Calculated properties

GeAsSe [Pnna], B interstitial (B_i) | DD-RSH-CAM (remark: a lower state may be missing; this method missed its lab check) | (-/3-) transition level above the valence band 2.10 eV | (-/3-) transition level below the conduction band 0.36 eV
β-Si3N4 [P63/m], P on Si's site next to P on Si's site, net spin 0 μB at charge +2 and 1 μB at charge +1 | DD-r2SCAN (remark: one charge is never the lowest (negative U); the pair isn't bound at some charges) | (2+/+) double donor level above the valence band 4.02 eV | (2+/+) double donor level below the conduction band 2.93 eV
wurtzite CdSe [P63mc], Bi on Se's site | DD-RSH-CAM (remark: spin-orbit coupling matters here, and is left out; this method missed its lab check) | (3+/+) transition level above the valence band 0.70 eV | (3+/+) transition level below the conduction band 1.41 eV | (+/0) donor level above the valence band 0.84 eV | (+/0) donor level below the conduction band 1.26 eV | (0/-) acceptor level above the valence band 1.35 eV | (0/-) acceptor level below the conduction band 0.75 eV
Ga_B–H_ad complex in free-standing monolayer h-BN | HSE06 (remark: such values missed their lab check) | (+/0) donor level above the valence band 1.09 eV | absolute (+1/0) transition level (vacuum level = 0) -5.47 eV | (0/-) acceptor level above the valence band 2.61 eV | absolute (0/-1) transition level (vacuum level = 0) -3.96 eV
substitutional fluorine on the selenium sublattice of an unsupported 2H-WSe2 monolayer at 2% tensile biaxial strain | r2SCAN+rVV10 (remark: such values missed their lab check) | (+/0) donor level above the valence band 0.67 eV | (+/0) donor level below the conduction band 0.79 eV | absolute (+1/0) transition level (vacuum level = 0) -4.77 eV
wurtzite AlN [P63mc], vacancy-Mg pair (VAl–MgAl), total magnetic moment 1 μB for q = +1 and 2 μB for q = 0, metastable configuration at q = 0 | HISS (remark: one charge is never the lowest (negative U); the same atoms are lower as another defect; the spin is unsure; may be a broken-symmetry spin state; this method missed its lab check) | (+/0) donor level above the valence band 0.76 eV | (+/0) donor level below the conduction band 5.86 eV
c-In2O3, substitutional N on the O site (NO), spin magnetic moments of 2 and 1 μB in charge states +3 and +2, respectively | HISS (remark: this method missed its lab check) | (3+/2+) triple donor level above the valence band 1.79 eV | (3+/2+) triple donor level below the conduction band 1.75 eV
zinc blende ZnSe, substitutional Fe on the Zn site (FeZn), spin magnetic moments of 5 and 4 μB in charge states +1 and 0, respectively | DD-r2SCAN | (+/0) donor level above the valence band 0.58 eV | (+/0) donor level below the conduction band 2.23 eV [experiment: ZnSe (F-43m): defect level above the valence band = 1.1 eV (for Fe, donor (0/+), substitutional on cation site), defect level above the valence band = 1.25 eV (for Fe, single donor (0/+))]
rhombohedral YOF, substitutional As on the O site (AsO) | DD-RSH-CAM (remark: a charge may not be stable; the host's gap may be too wide; this method missed its lab check) | (+/0) donor level above the valence band 4.46 eV | (+/0) donor level below the conduction band 4.07 eV | (0/-) acceptor level above the valence band 4.55 eV | (0/-) acceptor level below the conduction band 3.97 eV
ZrPbO3 [Pbam], substitutional Fe on the Zr site (FeZr) | r2SCAN with HSE06 band edges (remark: less sure for a partly filled d or f shell; the host's gap is unsure; this method missed its lab check) | (3+/+) transition level above the valence band 0.48 eV | (3+/+) transition level below the conduction band 3.37 eV | (-/2-) double acceptor level above the valence band 2.79 eV | (-/2-) double acceptor level below the conduction band 1.07 eV
α-quartz SiO2, substitutional Ag on the Si site (AgSi), spin magnetic moments of 0 and 1 μB in charge states -1 and -2, respectively | HSE06 | (-/2-) double acceptor level above the valence band 4.57 eV | (-/2-) double acceptor level below the conduction band 3.26 eV
MgZnSe2 [P-4m2], Sb on Mg's site, an ordered alloy | DD-RSH-CAM | (3+/2+) triple donor level above the valence band 0.61 eV | (3+/2+) triple donor level below the conduction band 3.15 eV | (2+/+) double donor level above the valence band 1.11 eV | (2+/+) double donor level below the conduction band 2.64 eV | (+/0) donor level above the valence band 2.50 eV | (+/0) donor level below the conduction band 1.25 eV
ordered In0.5Al0.5P [P-4m2], substitutional Pt on the In site (PtIn) | G0W0@r2SCAN + r2SCAN relaxation energies (remark: spin-orbit coupling matters here, and is left out; less sure for a partly filled d or f shell; a charge may not be stable; not converged with the cell's size; not checked against measurements) | (2+/+) double donor level above the valence band 0.08 eV
monoclinic Ga2O3, Sn-Li pair (SnGa–LiGa), lowest-energy structure taken separately for each charge | HSEsol (remark: not checked against measurements) | (0/-) acceptor level above the valence band 1.11 eV | linear pressure coefficient of ε(0/-1) − E_VBM -1 meV/GPa | pressure coefficient of the energy separation from the (0/-1) level up to the CBM 45 meV/GPa
ordered Mg0.5Zn0.5O [Pmc21], substitutional Li on the Mg site (LiMg), ordered alloy | r2SCAN with HSE06 band edges + a polaron self-interaction correction (remark: the host's gap may be too narrow; this method missed its lab check) | (0/-) acceptor level above the valence band 1.21 eV | (0/-) acceptor level below the conduction band 2.66 eV
monoclinic HfO2, vacancy-Nb pair (VO–NbHf), lowest-energy structure taken separately for each charge | HSE06 (remark: not checked against measurements) | (+/0) donor level above the valence band 3.88 eV | linear pressure coefficient of ε(+1/0) − E_VBM 7 meV/GPa | pressure coefficient of the energy separation from the (+1/0) level up to the CBM -6 meV/GPa